DFT results

We ran RPBE + dilute-defect thermodynamics on Al6Re (Cmcm) (0.2 at.% excess Re) (remark: the same calculation in r2SCAN missed its lab check on diffusion in compounds) and found that its effective activation energy at 300 °C of diffusion by the Al vacancy, formation plus migration (along c) is 1.24 eV and its effective activation energy at 300 °C of diffusion by the Al interstitial, formation plus migration (along c) is 2.00 eV.